Task: estimate the r²SCAN+rVV10 result for the etch step (*O)2SiF2 + ClF3(g) → (*O)SiF3 + *OClF2 (ClF3 breaking the Si-O back bond; once the site has reacted with 1 HF) on amorphous SiO2 with a surface OH concentration of 4.1 × 10¹⁴ cm⁻² (cleavage of the 1.61 Å bond of the Si initially coordinated by F at 1.57 and 1.58 Å and O at 1.60 and 1.61 Å, cell area 1.45 nm²) (remark: one patch of a glass that a learned potential made; one site of one small amorphous model; the surface is metastable, as it has a lower form; so low a frequency is only rough).
Answer: TS imag. freq. (lower limit) 92 cm⁻¹